[hybrid DFT (HSE06)] Si, pair made of an O interstitial and substitutional Au, charge 0, spin 1/2, about Cs symmetry, nucleus: Si with 3 Si at 2.33 to 2.40 Å and 1 Au at 2.37 Å, 4.11 Å from the atom with the most spin (remark: the isotropic part lacks core polarization): isotropic part of the ²⁹Si hyperfine tensor = 15.4 MHz, anisotropic HF interaction constant b for ²⁹Si (defined by A∥ = a + 2b) = 0.52 MHz
[DD-PBE0 on HSE06 geometries] 4H-SiC, pair made of a N substitutional on C and an As substitutional on Si, 4H polytype, charge +1, spin 1/2, on the hexagonal site of C and the quasi-cubic site of Si, about Cs symmetry, nucleus: Si with 4 C at 1.86 to 1.89 Å, 3.02 Å from the atom with the most spin, mean of 2 alike (remark: the isotropic part lacks core polarization): isotropic part of the ²⁹Si hyperfine tensor = -30.2 MHz, anisotropic HF interaction constant b for ²⁹Si (defined by A∥ = a + 2b) = -1.99 MHz
[r2SCAN on HSE06 geometries] β-Si3N4, Ti substitutional on Si, charge -1, spin 1/2, about Cs symmetry, nucleus: Si with 4 N at 1.67 to 1.74 Å, 3.13 Å from the atom with the most spin (remark: the isotropic part lacks core polarization): isotropic part of the ²⁹Si hyperfine tensor = -19.8 MHz, anisotropic HF interaction constant b for ²⁹Si (defined by A∥ = a + 2b) = -1.26 MHz
[hybrid DFT (HSE06)] zinc-blende Si0.5Ge0.5, C interstitial, an ordered alloy, charge -1, spin 1/2, about Cs symmetry, nucleus: Si with 1 C at 1.78 Å and 3 Ge at 2.37 to 2.51 Å, 2.79 Å from the atom with the most spin (remark: the isotropic part lacks core polarization): isotropic part of the ²⁹Si hyperfine tensor = -47.4 MHz, anisotropic HF interaction constant b for ²⁹Si (defined by A∥ = a + 2b) = -0.85 MHz